First-principles data

Crystal; Space group; System; Functional; Lattice constant a [Å]; Lattice constant c [Å]; Mean distance from the doped site to its 13 nearest neighbours [Å]; Change in volume per atom [%]
PtPd3Ga4; R3; Co substituting for Pd, 1 in 12; DFT (r2SCAN); 6.931; 8.442; 2.749; -1.079